Computed values

compound & case & functional & remark & d$_{min}$(Ti_ads-Si_surf) [Å] \\
\hline
TiBr$_4$ adsorbed on the clean C54 TiSi$_2$(001) surface & molecular adsorbate, areal density 0.64 nm⁻² & rev-vdW-DF2 & partly dissociated, with a bond stretched by over 18%; the thin slab distorts; the surface is metastable, as it has a lower form & 2.48 \\